| Formula | Symmetry | Case | Functional | Remark | Result |
|---|---|---|---|---|---|
| Ni3Si | Pm-3m, No. 221 | Ti diffusing by the vacancy mechanism, occupying the Ni lattice site, associated with a missing Ni atom | r2SCAN | - | Bader charge of Ti in the lowest-energy configuration 1.42 e; m_Ti, lowest-energy state 0 μB; ground-state relaxation volume 2.9 Å³; d_min(Ti-Ni) in the lowest-energy configuration 2.37 Å; d_min(Ti-Si) in the lowest-energy configuration 2.56 Å |
| amorphous oxide of Ga and Zn in the atomic ratio 1:1 | - | Ga atom (bonded to 4 O; 3.13 Å from the defect) at an O vacancy holding one H (charge -1; as H on metal; the missing O was bonded to 1 Ga and 3 Zn; nearest metals Ga at 1.8 Å, Zn at 2.6 Å, Zn at 2.6 Å, Zn at 2.7 Å and Ga at 2.8 Å) | HSE06 on r2SCAN geometries | such values missed their lab check; a learned potential made the glass; metals trap two of the electrons; includes a lasting rearrangement of the glass | ⁷¹Ga quadrupolar coupling constant C_Q 14.8 MHz |
| α-cristobalite SiO2(101) with 4.9 single silanols per nm² | - | Cl atom (bonded to Ga; one of 5 alike) of intact adsorbed Ga2Cl6, coverage 0.61 per nm² | r2SCAN+rVV10 | partly dissociated, with a bond stretched by over 18% | d_Cl-Ga 2.11 Å; vertical position with respect to the top non-H surface atom prior to adsorption 2.1 Å |
| O_i point defect near the interface of a-HfO2 on a-In2O3 | - | in a-HfO2 0.0 Å from interface 1, nearest neighbours 1 Hf + 2 O when q = +2, 2 Hf + 1 In when q = -2 | TASK | one site in one model; the same calculation in HSE06 missed its lab check | +1/0 trap level above the valence band edge of amorphous In2O3 0.35 eV; 0/-2 trap level above the valence band edge of amorphous In2O3 1.03 eV |
| short-circuited TiN(111)/wz-Al0.67Sc0.33N(0001)/TiN(111) heterostructure with each electrode terminated by its Ti plane | - | 8 cation planes thick, ordered alloy with zigzag chains of the rarer cation, rock-salt TiN strained to fit the film, abrupt single-domain model, polarized from bottom to top, with one N vacancy in the layer of cation plane 2 from the bottom, one per 55 Å², neutral cell, planes counted from the interface that the polarization points away from | r2SCAN+rVV10 | not checked against measurements; the electrode is strained by up to 5.6% | ΔE_band relative to E_F at cation plane no. 7 (defective − defect-free) -0.09 eV; ΔE_band relative to E_F at cation plane no. 8 (defective − defect-free) -0.05 eV |
| half-monolayer (2×1) phase of O in triply coordinated sites on W(110) | - | C atom (in C6H14N; bonded to H, N and 2 C; C-N 1.51 Å, C-C 1.53 Å) of the adsorbed product of the step SiH3(NiPr2) → SiH3* + NiPr2*, coverage = 0.88/nm2 | PBEsol ΔSCF on r2SCAN+rVV10 geometries | its lab check passed, but had no case like this; the product may have lower forms | C 1s binding energy (referenced to the Fermi level, calibrated to one measured line) 285.03 eV |
| CH3CH2I adsorbed on a (110) molybdenum surface already carrying 2.3 acetylacetonate groups per square nanometer | - | 1.75 nm² cell, acac: acetylacetonate | rev-vdW-DF2 | the layer has a lower arrangement that the search missed | closest I(ads)–Mo(surf) contact 2.77 Å; length of the C–H bond in the adsorbed state 1.10 Å; intramolecular C–C bond length of the adsorbed species 1.51 Å; length of the C–I bond in the adsorbed state 2.28 Å |
| reaction TiI4(g) + 5 SiH4(g) → TiSi2(s) + 3 SiH3I(g) + 11/2 H2(g) + 1/2 I2(g) | - | - | r2SCAN+rVV10//rev-vdW-DF2 | this method missed its lab check, putting depositions too far uphill | electronic energy change of the reaction, ΔE 0.70 eV; free energy change of the reaction at 200 °C, 1 bar of each gas -1.00 eV; free energy change of the reaction at 300 °C, 1 bar of each gas -1.32 eV; free energy change of the reaction at 400 °C, 1 bar of each gas -1.65 eV |
| GaN | - | Mn–Sn defect pair (Mn(Ga)–Sn(Ga)), charge +1, spin 2, about C1 symmetry, nucleus: Ga with 4 N at 1.94 to 1.95 Å, 3.11 Å from the atom with the most spin | r2SCAN on HSE06 geometries | - | e²qQ/h for ⁶⁹Ga -3.37 MHz; net spin within the atom's Voronoi cell 0.012 electrons |
| bare monoclinic HfO2(-111) | - | Al atom (bonded to 3 C, and to O of the surface) of intact adsorbed AlMe3, coverage 0.76 per nm² | HSE06 ΔSCF on r2SCAN+rVV10 geometries | not checked against measurements | binding-energy shift ΔE_B of the Al 2p3/2 level relative to Al with 3 C neighbors in gaseous Me3Al -1.86 eV |
| Si(111), with one CH3 on each top Si atom | - | F atom (bonded to Si of the surface) of reacted F2 (split into CH3F (with CH3 from the slab, with no bond to the surface) and F (on Si)), coverage 0.87 per nm² | r2SCAN ΔSCF on r2SCAN+rVV10 geometries | other products may be lower | BE(F 1s) relative to E_vac of the surface prior to adsorption (single-line experimental calibration) 689.48 eV |
| YAl3N4 | Cm | Ce on Y's site, an ordered alloy | r2SCAN with HSE06 band edges | such peaks were too low in GaN; not checked against measurements | E_em (radiative h⁺ capture, initial charge 0) 2.03 eV |
| the aqueous cleavage of the Si-Ge bond of Si(GeH3)(OH)2-GeH3 (a cluster model of SiGe) by OH⁻ | - | no further explicit waters, etchant at 1 mol/L, associative path | ωB97M-V/SMD//B3LYP-D4 | this method missed its lab check; with so few waters the separated reactants lie too high, so the etchant seems too reactive | ΔE_el(separated reactants → reactant complex) -90.5 kJ mol⁻¹; electronic energy of TS1 (Si–O bond formation and H transfer) relative to the separated reactants -40.6 kJ mol⁻¹; electronic energy of intermediate 1 (adduct) referenced to the infinitely separated reactants -95.8 kJ mol⁻¹; electronic energy ΔE of the second TS (rupture of the Si–Ge bond) measured from the separated reactants -95.6 kJ mol⁻¹; electronic energy of the second intermediate (bond cleaved, new group on the central atom) relative to the separated reactants -129.2 kJ mol⁻¹; electronic energy of TS3 (H transfer) relative to the separated reactants -96.6 kJ mol⁻¹ |
| attack of F⁻(aq) that cleaves the Zr–O linkage in Zr(OSiH3)2(OH)–OSiH3 (a molecular model of zirconium silicate) | - | with 3 more explicit water molecules and 1 mol dm⁻³ etchant, entering group attaches to the metal first, not the most favourable route found | PBE0-D3(BJ)/SMD//B3LYP-D4 | this method missed its lab check; the metal has fewer neighbors than in many solids, so may react far more easily than its film; the metal may hold too few waters; ωB97M-V's barriers on metals are below measured ones; forms with a further bridge, which can be much lower, were left out | activation free energy at 25 °C (largest rise from the reactants or any earlier minimum) 79.7 kJ mol⁻¹ |
| elementary step CHC(O)O* + * → CHCO* + O* on Ir(100) | - | - | RPBE//rev-vdW-DF2 | no saddle was found on the path | energy of the highest point on the proposed path relative to the adsorbed reactant 0.56 eV |
| BN | F-43m | N on B's site, charge -1, spin 1/2, about Cs symmetry, nucleus: B with 4 N at 1.51 to 1.59 Å, 1.51 Å from the atom with the most spin | PBEsol on HSE06 geometries | - | a_iso(¹¹B) -3.03 MHz; ¹¹B anisotropic hyperfine constant b (A∥ = a + 2b) 2.08 MHz; boron-11 quadrupole coupling constant (QCC) -0.78 MHz; net spin within the atom's Voronoi cell -0.002 electrons |
| amorphous oxide of In and Ga in the atomic ratio 2:1 | - | O atom (neighbours Ga at 1.88 Å (which has 5 O), Ga at 2.04 Å (5 O), In at 2.15 Å (6 O); 2.49 Å from the defect) at an O vacancy (charge 0; the missing O was bonded to 1 In and 2 Ga; nearest metals Ga at 2.0 Å, In at 2.1 Å, Ga at 2.3 Å, In at 2.4 Å and In at 3.2 Å) | r2SCAN with a full core hole | such values missed their lab check; a learned potential made the glass | shift in the O K-edge absorption threshold with respect to the same atom without the defect -0.29 eV; O K-edge absorption centroid shift relative to the same atom without the defect -0.19 eV |
| thermal ALD of Ti5Si3 on Si/Ti-terminated Ti5Si3(0001) from TiCpCl3, then Si2Cl6, then H2 | - | doses: 10 Pa for 2 s then 100 Pa for 10 s then 100 Pa for 10 s, with 5 s purges | a mean-field microkinetic model on rev-vdW-DF2 (worse than guessing on published processes) | this model missed its lab check; the model has no sink for the precursor's carbon, so any that stays limits growth; some by-products' volatility is assumed; no growth of Ti5Si3; that may be false, as this functional puts deposition too far uphill | net Si gain per ALD cycle at a substrate temperature of 200 °C 0.00 atoms/nm²; net Ti gain per ALD cycle at a substrate temperature of 200 °C 0.00 atoms/nm² |
| zinc-blende Si0.5Ge0.5 | - | Si-site Cr (Cr(Si)), an ordered alloy, charge -1, spin 3/2, about C3v symmetry, nucleus: Ge with 4 Si at 2.40 to 2.41 Å, 6.06 Å from the atom with the most spin, mean of 6 alike | PBEsol on HSE06 geometries | may be spin-contaminated | net spin within the atom's Voronoi cell -0.009 electrons |
| CHCHCHCHCHCH* + O* → CHCHCHCCHCH* + OH* step on the (100) surface of Rh | - | - | RPBE//rev-vdW-DF2 | - | barrier height from the separately adsorbed reactants 1.66 eV |
| clean β-Ga2O3(010) slab | - | surface Ga atom (bonded to 4 O, and to Cl of the adsorbate; 0.3 Å below the adsorbate-free surface's top heavy atom) beside intact adsorbed MoO2Cl2, coverage = 0.73/nm2 | PBEsol ΔSCF on r2SCAN+rVV10 geometries | its lab check passed, but had no case like this; the surface is metastable, as it has a lower form; at best metastable, as a reacted form is lower | Ga 2p3/2 chemical shift referenced to the substrate's own Ga 2p3/2 line -0.02 eV |
| dissociation of adsorbed AlCl into adsorbed Al and Cl on Al/Rh-terminated RhAl(110) precovered with 7.9 P per nm² | - | surface cell area 1.01 nm² | harmonic transition-state theory on optB88-vdW//rev-vdW-DF2 | the same calculation in rev-vdW-DF2 missed its lab check on clean surfaces' barriers; the surface itself rearranges; the layer rearranges into a lower form than its reference; the layer has a lower arrangement that the search missed; the barrier may be too high, as the path starts above the reactants' lowest state; counts from the reactant's rearranged layer; the top may be too high, as its layer is in a higher form than the reactant's; the search may have missed a lower arrangement of the layer | log10(k_f/s⁻¹) at 200 °C -8.0; log10(k_f/s⁻¹) at 300 °C -4.3; log10(k_f/s⁻¹) at 400 °C -1.8 |
| bare anatase TiO2(101) | - | surface Ti atom (bonded to 5 O, and to As of the adsorbate; 0.8 Å below the adsorbate-free surface's top heavy atom) beside intact adsorbed AsH3, coverage 0.86 per nm² | PBEsol ΔSCF on r2SCAN+rVV10 geometries | its lab check passed, but had no case like this; less sure for a transition metal in a compound | Ti 2p3/2 chemical shift referenced to the substrate's own Ti 2p3/2 line -0.10 eV |
| shorted metal/ferroelectric/metal capacitor with a tetragonal BaTiO3 (001) film (space group P4mm) between a SrO-ended SrRuO3(001) bottom contact and an Al(001) top contact | - | 17-cation-plane film with TiO2 terminations, cubic-perovskite SrRuO3 and fcc Al matched to the film in-plane lattice, sharp interfaces, single domain, P pointing toward the bottom interface after spontaneously switching from the opposite state | r2SCAN+rVV10 | the same calculation in HSE06 missed its lab check; an electrode reconstructed; carriers spilled into the film in r2SCAN+rVV10, so barriers and fields reflect a pinned band edge, not the interface | φ_Bn at the interface where P points from the electrode into the film -0.32 eV; electron Schottky barrier height with polarization pointing toward the interface 0.10 eV; Schottky barrier for holes Φ_Bp (P away from the contact) 2.55 eV; Φ_p (P pointing toward the interface) 2.13 eV |